At the DFT-r2SCAN level, NbPt (P4/nmm) shows a magnetic moment of 0.00 μB per atom.
At the DFT-HSE06 level, Be13YNaSe15 (#188) shows a magnetic moment of 0.00 μB per atom.
According to DFT-HSE06, AlMnBaNaS4 (#82) has a magnetic moment of 0.00 μB per atom.
At the DFT-r2SCAN level, Mo6LiNaK2Se8 (#2) shows a magnetic moment of 0.00 μB per atom.